PBEsol predicts that Cu$_2$PuSi$_2$ in No. 139 has an electronic density of states near the Fermi level (within about 0.4 eV) of 1.353 states/eV per atom and a largest local spin magnetic moment μ$_{spin}$ of 4.806 μB.

r2SCAN predicts that NiYb$_2$BaO$_5$ in No. 71 (uniaxial [001] strain of +0.75%) (remark: 4f moments left out) has a net magnetization of 0.2 μB per atom.

r2SCAN predicts that Ni$_2$Mg$_2$Si$_3$ in No. 12 (uniaxial [100] strain of +2%) has a longest Mg–X distance (X = first-shell neighbor) of 3.119 Å and a ⟨ε$_⊥$⟩ of -0.304 %.

rev-vdW-DF2 predicts that Zr3Te2 in I4/mmm (-3% biaxial strain in the (001) plane) has an electronic density of states near the Fermi level (within about 0.2 eV) of 0.604 states/eV per atom, a strain energy E$_s$ of 27.27 meV/atom and an average in-plane stress (σ$_{xx}$ + σ$_{yy}$)/2 (tensile > 0) of -5.936 GPa.

r2SCAN predicts that KRbP$_6$ in No. 125 has a total energy with respect to the I422-ordered phase of -2.135 meV/atom.

PET-OMat-S (machine-learned potential) gives AlMg in No. 12 an enthalpy of formation of 0.0 eV per atom.

PBEsol predicts that LuNaTe$_2$ in No. 166 has an average electron effective mass of 0.41 m_0.

LDA predicts that Al$_7$Cu$_4$Co in No. 35 (P = 4 GPa) has an atomic volume of 13 Å^3/atom.

r2SCAN gives Ag2FeCuSb2O8 in P-4 a bulk modulus B of 57 GPa.

PET-OMAD-S (machine-learned potential) predicts that V$_2$NbGe$_2$Si$_4$ in No. 42 (remark: without LO-TO splitting) has a top zone-centre optical mode of 359 cm-1.

optPBE-vdW predicts that GaNb$_4$C$_2$P in No. 187 (P = 4.5 GPa) has an atomic volume of 14 Å^3/atom.

r2SCAN gives InAlCu$_4$S$_6$ in No. 8 (uniaxial [001] strain of -1%) an electronic density of states near the Fermi level (within about 0.4 eV) of 0.516 states/eV per atom, a strain energy E$_s$ of 0.449 meV/atom and a uniaxial stress σ (positive in tension) of -0.778 GPa.

SCAN gives TlZnN$_3$O$_6$ in No. 146 (remark: doubtful) a hole conductivity effective mass (directional harmonic mean) of 1.532 m_0.

r2SCAN predicts that Al$_4$RuNiCo$_2$ in No. 25 has an electronic density of states near the Fermi level (within about 0.2 eV) of 0.277 states/eV per atom, a spin polarisation of the electronic states near the Fermi level of 31.69 %, a VRH shear modulus G of 124.5 GPa, an aggregate Young's modulus Y (VRH) of 307.2 GPa, a largest local spin magnetic moment μ$_{spin}$ of 0.480 μB and a Hill-averaged Poisson ratio of 0.234.

r2SCAN predicts that Sn$_4$Zr$_4$TiHf in No. 83 has a mass density of 7.968 g/cm3, an average nearest-neighbor distance ⟨d$_{NN}$⟩ of 2.880 Å, a lattice parameter a of 7.512 Å and a mean distance d$_{avg}$ of the 9 nearest atoms from the Sn site of 2.952 Å.

MACE-MPA-0 (machine-learned potential) gives AuFe$_4$Mo in No. 216 an enthalpy of formation of 0.1 eV per atom.